First-principles data

ThGeTe<sub>4</sub> (space group Cmc2<sub>1</sub>)
functional: r²SCAN+rVV10
formation energy: -0.75 eV atom⁻¹

Cr<sub>11</sub>Si<sub>24</sub>S (space group F222)
functional: r²SCANh
formation energy: 0.06 eV atom⁻¹

KSc4Te6 (space group Cmcm)
functional: r²SCAN+rVV10
formation energy: -1.39 eV atom⁻¹

Ga<sub>2</sub>SiS (space group P-4m2)
functional: r2SCAN meta-GGA
formation energy: -0.31 eV atom⁻¹

BiGa7Nb8O32 (space group P1), no spin
functional: r²SCANh
formation energy: -2.51 eV atom⁻¹

Ni<sub>7</sub>UO<sub>16</sub>B<sub>4</sub> (space group Pnnm)
functional: r²SCAN+U
formation energy: -2.07 eV atom⁻¹

GeVO<sub>5</sub>P (space group P-1)
functional: HSE06 hybrid DFT
formation energy: -2.22 eV atom⁻¹

bismuth arsenide (space group R3m)
functional: r2SCAN meta-GGA
formation energy: -0.03 eV atom⁻¹

VP<sub>2</sub>O<sub>7</sub> (space group Fdd2)
functional: r²SCAN+U
formation energy: -2.43 eV atom⁻¹

Ag2InGaTe4 (space group I-4)
functional: r²SCAN+rVV10
formation energy: -0.31 eV atom⁻¹

BiKTe<sub>2</sub> (space group R-3m)
functional: DFT (PBEsol)
formation energy: -0.60 eV atom⁻¹

scheelite thorium germanate
functional: HSE06 hybrid DFT
formation energy: -2.88 eV atom⁻¹

Ca23BiGe4O32 (space group Amm2)
functional: HSE06 hybrid DFT
formation energy: -2.66 eV atom⁻¹

Ta<sub>3</sub>Sr<sub>2</sub>NaO<sub>9</sub> (space group P-3m1)
functional: r2SCAN meta-GGA
formation energy: -3.07 eV atom⁻¹

copper disulfide (space group Pnnm)
functional: r2SCAN meta-GGA
formation energy: -0.19 eV atom⁻¹

GaCd<sub>3</sub>SbTe<sub>3</sub> (space group R3m)
functional: r²SCAN+rVV10
formation energy: -0.37 eV atom⁻¹

ZnSr<sub>2</sub>TeO<sub>6</sub> (space group C2/m)
functional: HSE06 hybrid DFT
formation energy: -2.05 eV atom⁻¹

NaPt2Zn4 (space group P42/mnm)
functional: r2SCAN meta-GGA
formation energy: -0.40 eV atom⁻¹

CoYBa<sub>2</sub>O<sub>5</sub> (space group P2<sub>1</sub>/c)
functional: HSE06 hybrid DFT
formation energy: -2.65 eV atom⁻¹

Ba6SnNb4O18 (space group R-3m)
functional: r²SCAN+rVV10
formation energy: -3.16 eV atom⁻¹

Hf<sub>2</sub>Ge (space group I4/mcm)
functional: r2SCAN meta-GGA
formation energy: -0.73 eV atom⁻¹

MnGa3(NO2)4(NO3)16 (space group P1)
functional: r²SCAN+rVV10
formation energy: -0.46 eV atom⁻¹

AlMg<sub>30</sub>NaO<sub>32</sub> (space group P4/mmm)
functional: r2SCAN meta-GGA
formation energy: -2.95 eV atom⁻¹

MoLaO<sub>4</sub> (space group P2<sub>1</sub>/c)
functional: r2SCAN meta-GGA
formation energy: -2.84 eV atom⁻¹